At the r²SCAN+D3(BJ) level, Ga2MgTe4 (I422) (at 6 GPa) shows a N(E) within ~0.2 eV of E_F of 0.060 states/eV per atom.
According to DFT-LDA, Ni2NbV3 (P4/mmm) has a N(E) within ~0.2 eV of E_F of 1.349 states/eV per atom.
At the optB86b-vdW level, SnSc4C2Se (P-6m2) shows a N(E) within ~0.2 eV of E_F of 0.250 states/eV per atom.
At the DFT-LDA level, Fe5Hf (F-43m) (-2% biaxial strain in the (001) plane) shows a N(E) within ~0.2 eV of E_F of 1.234 states/eV per atom, a spin polarisation near the Fermi level of -31.58 %, a max. atomic spin moment m_s of 2.647 μB, a MCA energy (positive for easy-axis anisotropy) of 0.013 meV per atom, a MAE per unit volume (positive for easy-axis anisotropy) of 0.183 MJ/m³ and an orbital moment of the most magnetic element of 0.070 μB.
According to DFT-LDA, GaZn3Au4Ca2 (P-4m2) (remark: doubtful) has a N(E) within ~0.2 eV of E_F of 0.420 states/eV per atom.
At the HSE03 level, Co4NiRu (C2/m) (on the lattice of RuIrCo4) shows a N(E) within ~0.2 eV of E_F of 0.379 states/eV per atom, a spin polarisation near the Fermi level of -42.80 % and a max. atomic spin moment m_s of 2.285 μB.
At the hybrid DFT (HSE06) level, RuMoGe (P-6m2) shows a N(E) within ~0.2 eV of E_F of 0.235 states/eV per atom and a Fermi-surface average of v_F of 7.196 10⁵ m/s.
At the DFT (PBEsol) level, Cr2V3 (I4/mmm) shows a N(E) within ~0.2 eV of E_F of 1.149 states/eV per atom.
At the MS-PBEl level, Pb3Au2 (P6_3/mmc) (+1% biaxial strain in the (0001) plane) shows a N(E) within ~0.2 eV of E_F of 0.502 states/eV per atom.
According to DFT (PBEsol), ordered PbSi0.25Ge0.75 (Pmm2) (on the lattice of Sn4SiGe3) has a N(E) within ~0.2 eV of E_F of 0.234 states/eV per atom.
According to DFT-LDA, MnNaAs (P4/nmm) (at 4.5 GPa) has a N(E) within ~0.2 eV of E_F of 0.525 states/eV per atom, a spin polarisation near the Fermi level of 10.90 % and a max. atomic spin moment m_s of 1.476 μB. Experimentally, MnNaAs (PbFCl type, P4/nmm) at ambient pressure has an ordered moment of 4.01 μB (for Mn, extrapolated to 0 K).
At the DFT (r2SCAN) level, Mo2Co (I4/mcm) (-2.25% uniaxial strain along [110], other dimensions held) shows a N(E) within ~0.2 eV of E_F of 1.000 states/eV per atom, an energy relative to the unstrained structure of 9.535 meV per atom and a uniaxial stress (+ tensile, − compressive) of -10.18 GPa.
At the hybrid DFT (HSE06) level, Ca3NbAu4 (P4/mmm) shows a N(E) within ~0.2 eV of E_F of 0.664 states/eV per atom, an elastic stiffness c11 of 82.45 GPa, an elastic stiffness c12 of 65.73 GPa, an elastic stiffness c13 of 52.98 GPa, an elastic stiffness c33 of 106.5 GPa and an elastic stiffness c44 of -3.35 GPa.
According to SOGGA, Mo2IrPt5 (Amm2) (+2% biaxial strain in the (001) plane, other dimensions held) has a N(E) within ~0.2 eV of E_F of 0.830 states/eV per atom, an energy relative to the unstrained structure of 24.81 meV per atom and a ⟨σ_∥⟩ (tension positive) of 12.97 GPa.
According to DFT-LDA, NiPt2Co3 (P3m1) has a N(E) within ~0.2 eV of E_F of 1.079 states/eV per atom, a spin polarisation near the Fermi level of -65.36 % and a max. atomic spin moment m_s of 1.844 μB.
According to DFT (r2SCAN), Ag3ZnLaSi2 (Amm2) (remark: doubtful: the k-mesh, or the interpolation on it, may be too coarse) has a N(E) within ~0.2 eV of E_F of 0.299 states/eV per atom.
According to hybrid DFT (HSE06), PdTa7 (Pm-3) has a N(E) within ~0.2 eV of E_F of 0.757 states/eV per atom.
At the LAK level, ScSbS (P4/nmm) (remark: doubtful: the k-mesh, or the interpolation on it, may be too coarse) shows a N(E) within ~0.2 eV of E_F of 0.030 states/eV per atom.
According to HSE12, ZrCu4Cd (F-43m) (on the lattice of ZrCu4Zn) has a N(E) within ~0.2 eV of E_F of 0.095 states/eV per atom.
According to PBEsol+SOC, In3Se (I4/mmm) has a N(E) within ~0.2 eV of E_F of 0.342 states/eV per atom.
At the BEEF-vdW level, Au5Pt (P-62m) shows a N(E) within ~0.2 eV of E_F of 0.338 states/eV per atom.
At the DFT (r2SCAN) level, Ir4Ru2NbTa (Pmm2) (on the lattice of TaNbRu2Co4) shows a N(E) within ~0.2 eV of E_F of 0.521 states/eV per atom.
At the DFT (r2SCAN) level, Ca2Au4AgSn3 (P-4m2) (on the lattice of Sr2Au4AgSn3) shows a N(E) within ~0.2 eV of E_F of 0.336 states/eV per atom.
According to SG4, Au4PdY (R3m) has a N(E) within ~0.2 eV of E_F of 0.476 states/eV per atom.